Calculated properties

According to r²SCAN, the ScSe (11-20) surface (P63/mmc) (3.7 Å slab) (remark: doubtful: it includes the strain energy of another functional's geometry) has a surface energy of 0.63 J/m².
At the LDA level, the Ba4PBiO (100) surface (I4mm) (5.1 Å slab) (remark: doubtful: it includes the strain energy of another functional's geometry) shows a surface energy of 0.56 J/m².
According to SevenNet-l3i5 (machine-learned potential), the (110) surface of ZrPtZnIn (F-43m) (6.9 Å film) has a surface energy of 0.65 J/m².
According to TM, the CaAuAs (11-20) surface (P63mc) (4.4 Å slab) (remark: doubtful: it includes the strain energy of another functional's geometry) has a surface energy of 0.99 J/m².
At the r²SCAN level, the Sc4BBr3Cl2 (010) surface (C2/m) (5.4 Å slab) shows a surface energy of 0.96 J/m².
At the PBEsol level, the In3Te (001) surface (Pnma) (12.9 Å slab) shows a surface energy of 0.32 J/m².
According to HSE06, the W2RuNi2Si4 (11-20) surface (P3m1) (3.9 Å slab) (remark: doubtful: it includes the strain energy of another functional's geometry) has a surface energy of 1.93 J/m².
At the PET-OMat-S (machine-learned potential) level, the ScPd4Ga2Al (10-10) surface (R-3m) (5.1 Å slab) shows a surface energy of 1.09 J/m².
According to PBEsol, the MgLaCuZn (110) surface (F-43m) (9.7 Å slab) has a surface energy of 1.03 J/m².
At the HISS+SOC level, the (010) surface of Ga5AlP4As2 (Cm) (5.8 Å film) (remark: doubtful: it includes the strain energy of another functional's geometry) shows a surface energy of 0.91 J/m².
According to r²SCAN, the Pd4Cu3Al2 (10-11) surface (P-3m1) (9.9 Å slab) has a surface energy of 1.97 J/m².
At the PBEsol level, the (110) surface of Gd2AgZn (P4/mmm) (7.6 Å film) shows a surface energy of 1.11 J/m².
At the r2SCAN+D3(BJ)-ATM level, the InAlTe3 (010) surface (Cc) (12.9 Å slab) shows a surface energy of 0.42 J/m².
At the r²SCAN level, the PdZrSb2 (100) surface (P4/nmm) (6.3 Å slab) shows a surface energy of 0.99 J/m².
According to PBEsol, the MgZn3SSe3 (11-20) surface (P3m1) (4.0 Å slab) has a surface energy of 0.34 J/m².
According to HSE06, the Fe5O8 (100) surface (C2/m) (14.3 Å slab) (remark: doubtful: it includes the strain energy of another functional's geometry) has a surface energy of 1.49 J/m².